Calculated properties

PET-OMAD-S (machine-learned potential) run on HgPb3Se4 (space group P1) finished: shear modulus (Hill average) = 16.98 GPa, Young's modulus (Hill average) = 44.18 GPa, Poisson's ratio (Hill average) = 0.301, longitudinal speed of sound in a polycrystal = 2.651 km/s, transverse speed of sound in a polycrystal = 1.415 km/s, elastic Debye temperature = 155.2 K
PET-MAD-S 1.6 (machine-learned potential) run on CuAuSb (space group P2_13) finished: shear modulus (Hill average) = 18.12 GPa, Young's modulus (Hill average) = 51.27 GPa, elastic constant C11 = 121.4 GPa, elastic constant C12 = 89.47 GPa, elastic constant C44 = 19.71 GPa, Poisson's ratio (Hill average) = 0.415
PET-OMat-S (machine-learned potential) run on TiMn2FeO6 (space group R3) finished: shear modulus (Hill average) = 61.32 GPa, Young's modulus (Hill average) = 162.4 GPa, elastic constant C11 = 277.6 GPa, elastic constant C12 = 123.2 GPa, elastic constant C13 = 97.36 GPa, elastic constant C33 = 211.0 GPa
MACE-MPA-0 (machine-learned potential) run on Fe5ZrSc4 (space group P4/mmm) finished: shear modulus (Hill average) = 45.71 GPa, Young's modulus (Hill average) = 121.4 GPa, elastic constant C11 = 194.7 GPa, elastic constant C12 = 80.22 GPa, elastic constant C13 = 78.26 GPa, elastic constant C33 = 198.2 GPa
PBEsol run on CaSe (space group P63/mmc) finished: shear modulus (Hill average) = 32.46 GPa, Young's modulus (Hill average) = 80.44 GPa, elastic constant C11 = 88.50 GPa, elastic constant C12 = 35.02 GPa, elastic constant C13 = 24.72 GPa
MACE-MPA-0 (machine-learned potential) run on AlMo2Ni3 (space group P4/mmm) finished: shear modulus (Hill average) = 83.60 GPa, Young's modulus (Hill average) = 222.2 GPa, elastic constant C11 = 312.1 GPa, elastic constant C12 = 164.9 GPa, elastic constant C13 = 183.4 GPa, elastic constant C33 = 263.8 GPa
MACE-MPA-0 (machine-learned potential) run on HgCu2GeOTe3 (space group Cm) finished: shear modulus (Hill average) = 13.86 GPa, Young's modulus (Hill average) = 37.33 GPa, Poisson's ratio (Hill average) = 0.347, longitudinal speed of sound in a polycrystal = 2.997 km/s, transverse speed of sound in a polycrystal = 1.450 km/s, elastic Debye temperature = 165.6 K
rVV10 run on CaH2Se2 (space group P-3m1) finished: shear modulus (Hill average) = 7.81 GPa, Young's modulus (Hill average) = 20.53 GPa, elastic constant C11 = 34.74 GPa, elastic constant C12 = 21.61 GPa, elastic constant C13 = 9.79 GPa